Relaxed structures from a DFT study of the aqueous equilibrium [Au(NO3)(H2O)] + NO3⁻ ⇌ [Au(NO3)2]⁻ + H2O; ligand, in any protonation state: nitrate

They can include metastable forms and fragments. Learned potentials proposed many of the starting structures.

A dissolved species (1 Au, 2 N and 6 O atoms, charge -1, singlet), relaxed in B3LYP-D4 in a continuum of water:
9
pbc="F F F"
Au 0.605 0.393 0.401
O 1.806 0.505 -1.26
N 1.411 -0.037 -2.382
O 0.324 -0.607 -2.433
O 2.178 0.064 -3.336
O -2.134 -0.563 1.235
N -1.616 -0.096 2.246
O -0.408 0.399 2.186
O -2.167 -0.058 3.344

A dissolved species with 12 outer waters (1 Au, 24 H, 2 N and 18 O atoms, charge -1, singlet), relaxed in B3LYP-D4 in a continuum of water:
45
pbc="F F F"
Au -0.667 1.262 2.621
O 0.895 1.572 1.325
N 0.719 2.27 0.248
O -0.377 2.77 0.01
O 1.7 2.395 -0.493
O -3.493 0.143 2.63
N -3.233 0.454 3.791
O -2.069 0.946 4.09
O -4.032 0.327 4.72
O -0.854 3.211 -2.836
H -0.722 3.275 -1.872
H 0.017 2.889 -3.164
O 1.593 1.991 -3.474
H 1.754 1.886 -2.521
H 1.225 1.129 -3.774
O -1.771 -1.895 1.329
H -2.322 -1.21 1.747
H -0.972 -1.966 1.904
O 3.798 0.617 0.277
H 3.171 1.316 0
H 4.405 0.514 -0.471
O 2.603 -3.283 -1.53
H 2.458 -2.626 -0.804
H 3.394 -2.972 -1.995
O -0.456 -0.807 -0.834
H -1.002 -1.185 -0.102
H -0.316 -1.545 -1.475
O 1.958 -1.441 0.402
H 2.627 -0.716 0.383
H 1.157 -1.078 -0.047
O 0.187 -2.675 -2.777
H 1.083 -2.911 -2.445
H 0.324 -1.95 -3.426
O -1.822 0.573 -2.836
H -1.42 0.182 -2.025
H -1.579 1.527 -2.811
O 0.272 -0.336 -4.321
H -0.573 -0.017 -3.904
H 0.103 -0.361 -5.275
O 0.631 -2.104 2.712
H 1.203 -1.827 1.953
H 0.709 -1.387 3.359
O -3.076 1.15 7.337
H -3.837 1.013 7.921
H -3.394 0.881 6.454
